Computed values

DFT (r2SCAN) gives HfTiZr2O8 [P1] (remark: doubtful: it includes the strain energy of another functional's geometry) an energy of mixing from HfZrO4 and TiZrO4 in the P21 structure of -3.033 meV/atom.